DFT results

## clean AlAs(001) c(4×4)β, reaction Al(CH3)3(g) → Al(CH3)2* + CH3* (dissociative adsorption) at the two atoms of one dimer (bare As and bare As), centre dimer within its dimer block, A = 1.28 nm²
r²SCAN+rVV10 results
remark: so low a frequency is only rough
lower bound on the transition state's imaginary frequency: 82 cm-1

## (110) surface of germanium with every outermost atom terminated by a single hydrogen atom, etch step (*Ge)(*GeH)GeI2 + HI(g) → (*Ge)GeI3 + *GeH2 (HI breaking the Ge-Ge chain bond; once the site has reacted with 1 HI), in-plane cell area of 1.36 nm²
r²SCAN+rVV10 results
remark: other bonds change too; the saddle covers only a later part of the step; so low a frequency is only rough
lower bound on the transition state's imaginary frequency: 121 cm-1

## SiO$_{2}$(101) surface in the α-cristobalite phase with a silanol number of 4.9 OH/nm² (single silanols), etch step (*CH2)Si(CH3)3 + HF(g) + NH3(g) → *CH3 + NH3(g) + SiF(CH3)3(g) (HF breaking the last Si-C back bond, with NH3 as the proton's relay), in-plane cell area of 1.63 nm²
r²SCAN+rVV10 results
remark: the saddle covers only part of the step
lower bound on the transition state's imaginary frequency: 1143 cm-1